DFT results

When the (11-23) surface of Ga5Al3SiO14 (R3) is calculated with DFT-r2SCAN, the specific surface energy is 1.40 J/m².

When cubic Mg2Ti3Se8(100) (P213, No. 198) is calculated with r²SCAN+rVV10, the specific surface energy is 0.36 J/m².

We ran DFT-r2SCAN on tetragonal ZrCuH(111) (P4/nmm, No. 129) and found that its specific surface energy is 1.80 J/m².

We ran r²SCAN+U on orthorhombic Mg3CdV4F16(101) (Immm, No. 71) (remark: may be polar) and found that its specific surface energy is 0.77 J/m².

We ran DFT-r2SCAN on tetragonal ZrZnAlGe(101) (I-4m2, No. 119) and found that its specific surface energy is 1.33 J/m².

When trigonal CsNaTl6Sr12O16(01-12) (P3m1, No. 156) is calculated with r²SCAN+rVV10, the specific surface energy is 0.53 J/m².

When the (101) face of monoclinic Ca9Si4O16(O2) (P21/c, No. 14) is calculated with DFT-r2SCAN (remark: perhaps lowered by a distortion), the specific surface energy is 1.36 J/m².

We ran DFT-r2SCAN on hexagonal Ca3CrN3(10-10) (P63/m, No. 176) (spin polarization neglected) and found that its specific surface energy is 0.97 J/m².

When cubic TiGeF6(211) (P213, No. 198) is calculated with DFT-r2SCAN (remark: perhaps lowered by a distortion), the specific surface energy is 0.23 J/m².

We ran DFT-r2SCAN on cubic Ag3TaS4(311) (P-43m, No. 215) (remark: may be polar) and found that its specific surface energy is 0.50 J/m².

When the (021) surface of Na2Mo2O7 (C2/m) is calculated with DFT-r2SCAN, the specific surface energy is 0.30 J/m².

We ran DFT-r2SCAN on triclinic Ca18Mg5PtO24(012) (P1, No. 1) and found that its specific surface energy is 0.84 J/m².